crystal & system & functional & Si-H distance (bond to the leaving group) [Å] & Si-O distance (new bond) [Å] & angle between the new bond and the bond to the leaving group [degrees] \\
\hline
the intermediate in the aqueous cleavage of the Si-H bond of Si(SiH3)F2-H (a cluster model of silicon) by water (helped by H3PO4) & 3 further explicit waters, etchant at 1 mol/L, associative path; at this point: adduct & B3LYP-D4/C-PCM & 1.481 & 1.705 & 117 \\